Simulation summary

According to ωB97X-D3(BJ), gaseous MoOBr3⁻ (triplet, anion of: tribromooxomolybdenum) has a Hirshfeld charge q(Mo) of 0.48 e, a Hirshfeld charge q(O) of -0.39 e, a Hirshfeld charge on each Br atom of -0.36 e, a Mo Hirshfeld spin population of 1.65, an O Hirshfeld spin population of 0.00 and a Hirshfeld spin on each Br of 0.12.
At the scalar-relativistic CCSD(T) level, an isolated pair of neutral K and Sb atoms (lowest electronic state found, head-on collision, by centre-of-mass energy) (remark: not checked against measurements) shows a r_min at 1000 eV of 0.602 angstrom and a r_min at 3000 eV of 0.4074 angstrom.
At the B2GP-PLYP-D3(BJ)//ωB97X-D3(BJ) level, gas-phase SiH(OSiH3) fragmentation yielding SiH and SiH3O (remark: not checked against measurements) shows a 0 K bond dissociation energy of 5.32 eV.
According to transition-state theory on optB88-vdW//r²SCAN+rVV10 (no better than guessing on published processes), the initial uptake of bis(ethylcyclopentadienyl)ruthenium after the inhibitor butylphosphonic acid (100 Pa; a layer with a one-molecule gap in each cell wherever it stays, which leaves SiOCH with none) on clean Mo(110) vs. methylated amorphous SiO2 as a proxy for SiOCH, with Si-CH3 and OH densities of 2.8 and 1.4 nm⁻² (p_precursor = 10 Pa) (remark: r2SCAN+rVV10 missed its lab check on sticking probabilities; first steps on ideal surfaces, not a film's selectivity; one patch of a glass that a learned potential made; the limits are for a further step that takes 1 s or no time; the slab may have a lower form; this approach missed its lab check on selectivity; uptake on Mo(110) may be too low; uptake on SiOCH may be too high) has a lower estimate of log10 of the relative uptake rate, Mo(110) vs. SiOCH, at T = 150 °C of -32.2 and an upper bound for the uptake rate on Mo(110) relative to that on SiOCH, as log10, at 150 °C of -28.5.